DFT results

When PtNiTe2 in R3m (under biaxial strain of +1% in the (0001) plane, other dimensions fixed) is calculated with PBE+D3(BJ), the average nearest-neighbour interatomic distance is 2.552 Å, the shortest center-to-vertex distance in the Te coordination polyhedron is 2.492 Å and the largest Te–ligand distance in the first coordination shell is 2.621 Å.
When B2 CoFe is calculated with PW91, the net magnetization is 2.24 μ_B/atom. In the lab, CoFe (Pm-3m) shows a saturation moment per atom of 2.4 μB (nearly complete atomic order).
We ran r²SCAN+D3(BJ)-ATM+SOC on In2AlSbAs2 in Imm2 (remark: doubtful: the gap is so narrow that the bands may be crossed or inverted) and found that its theoretical electronic band gap is 0.13 eV.
We ran DFT (PBEsol) on LiNbO3 (lithium metaniobate) in P21/c (+1% strain applied along the [010] axis) and found that its total energy per atom referenced to zero strain is 0.380 meV per atom and its stress along the uniaxial loading direction (positive for tension) is 1.107 GPa.
When Ru5Pt in P-6m2 is calculated with DFT (PBE), the c33 is 555.7 GPa, the c44 is 126.8 GPa, the Hill-averaged Poisson ratio is 0.279, the longitudinal wave velocity of the polycrystalline aggregate is 6.091 km s⁻¹, the aggregate shear-wave velocity VS is 3.370 km s⁻¹ and the ΘD (elastic) is 462.5 K.
When MnAlF5 in Cmcm (spins ferromagnetic) is calculated with DFT-LDA, the max. atomic spin moment ms is 4.882 μB. When MnAlF5 (phase not stated) is measured, the ordered moment is 4.05 μB (for Mn, 1.2 K).
We ran PET-OMAD-S (machine-learned potential) on Ba2GaNbO6 in Pmm2 (remark: doubtful) and found that its wavenumber of the lowest-lying optical phonon at the Brillouin zone centre (negative if imaginary) is 88.13 cm⁻¹.
We ran r2SCAN meta-GGA on PbSn in P4/mmm (remark: doubtful) and found that its DOS near EF (about ±0.2 eV) is 0.571 states/eV per atom and its mean magnitude of the group velocity on the Fermi surface is 12.35 10⁵ m/s.
When GaB2N3 in Fmm2 is calculated with rVV10, the conduction-band effective mass is 0.55 mₑ.
When BaB2ZrO6 in R-3 is calculated with WC, the theoretical minimum direct band gap is 4.277 eV.
We ran mBJ on MgZnSe2 in Cmmm and found that its theoretical electronic band gap is 3.19 eV.
When Hf2ZrSiO8 in P-4m2 (at 1.5 GPa) is calculated with DFT (PBE), the mean atomic volume is 10.8 Å³ per atom.
We ran DFT (PBE) on BaRu2P2 in I4/mmm and found that its density is 6.645 g/cm3, its average nearest-neighbour interatomic distance is 2.551 Å, its cell length a is 4.056 Å, its unit cell dimension c is 12.19 Å and its average distance from the P site to its 4 nearest neighbors is 2.327 Å.
When anti-CdCl2-type Cs2O in R-3m (-1.5% biaxial strain in the (0001) plane) is calculated with r2SCAN meta-GGA, the conduction-band effective mass is 0.39 mₑ.
When SrRuO3 (monostrontium ruthenate) in Pm-3m (at 10 GPa) is calculated with DFT (PBEsol), the cell length a is 3.850 Å, the density is 6.888 g/cm3 and the average nearest-neighbour interatomic distance is 2.084 Å. In the lab, SrRuO3 (orthorhombic perovskite, Pnma) at ambient pressure shows a density of 6518 kg/m³.
When In2CuSn in P-3m1 is calculated with SevenNet-0 (machine-learned potential) (remark: doubtful: it relaxed to a cell whose proportions differ from the given one's by over 8%), the c11 is 40.55 GPa, the c12 is 42.66 GPa, the c13 is 43.69 GPa, the c33 is 63.08 GPa and the c44 is 0.84 GPa.
We ran SevenNet-0 (machine-learned potential) on CsAg2In2As3 in P-4m2 and found that its mean atomic volume is 28.1 Å³ per atom.
We ran GLLB-SC on HfTiO4 (hafnium titanate) in P4/mmm and found that its conduction-band effective mass is 2.20 mₑ.
When Ta2NbCo9 in P4/mmm (-0.75% uniaxial strain along [110]) is calculated with DFT (PBE), the cell length a is 3.625 Å, the unit cell dimension c is 10.95 Å, the density is 11.37 g/cm3, the average nearest-neighbour interatomic distance is 2.553 Å, the shortest center-to-vertex distance in the Nb coordination polyhedron is 2.553 Å and the largest Nb–ligand distance in the first coordination shell is 2.574 Å.
We ran DFT (PBE) on CoCu in C2/m and found that its net magnetization is 0.82 μ_B/atom.
We ran DFT-LDA on wurtzite gallium monophosphide in P63mc (under biaxial strain of +1.6% in the (10-10) plane) (remark: doubtful: the result may have an error that comes from the set-up or the analysis) and found that its conduction-band effective mass is 0.08 mₑ. As measured, unstrained GaP (zincblende, F-43m) has an electron mass of 0.35 m_e.
We ran MACE-MPA-0 (machine-learned potential) on InAlAsSb in Pmm2 (in the InGaAsSb lattice) and found that its Voigt–Reuss–Hill shear modulus is 22.46 GPa and its VRH-averaged elastic modulus E is 58.38 GPa.
When Pb3HfTi2O9 in P4mm is calculated with DFT (PBE), the theoretical electronic band gap is 1.86 eV.
We ran DFT-LDA on NiPS3 (nickel hexathiohypodiphosphate) in C2/m (+2.25% [100]/[010] shear strain) and found that its net magnetization is 0.00 μ_B/atom.
When HgZnSe2 in P3m1 (under biaxial strain of +1% in the (0001) plane) is calculated with PET-MAD-S 1.6 (machine-learned potential), the mean atomic volume is 26.4 Å³ per atom.
When L12 LuAl3 in Pm-3m (under biaxial strain of -1% in the (001) plane) is calculated with DFT (PBEsol) (remark: without LO-TO splitting), the ω_max(Γ) is 297 cm⁻¹.
We ran revTPSS on Ca2NiMoSb4 in P-4m2 (at 6 GPa) and found that its DOS near EF (about ±0.2 eV) is 0.478 states/eV per atom.
We ran B3LYP on SbNbS4 in I-4 and found that its theoretical electronic band gap is 1.28 eV.
When K2NiO2 in I4/mmm (under biaxial strain of -2% in the (001) plane) is calculated with PBE+U, the net magnetization is 0.40 μ_B/atom.
When SnGeSeTe in Pm (+5.4% [100]/[010] shear strain) is calculated with rev-vdW-DF2 (remark: doubtful), the conduction-band effective mass is 0.17 mₑ.
We ran DFT (PBEsol) on a two-dimensional (2D) nanosheet of NbSe2 (niobium(IV) selenide) (-1.2% equibiaxial in-plane strain) and found that its wavenumber of the lowest-lying optical phonon at the Brillouin zone centre (negative if imaginary) is 125.8 cm⁻¹.
When Co2NiSi6 in I4/mmm (+1.6% biaxial strain in the (110) plane, other dimensions held) is calculated with DFT (PBE), the average nearest-neighbour interatomic distance is 2.342 Å, the shortest center-to-vertex distance in the Co coordination polyhedron is 2.329 Å and the largest Co–ligand distance in the first coordination shell is 2.364 Å.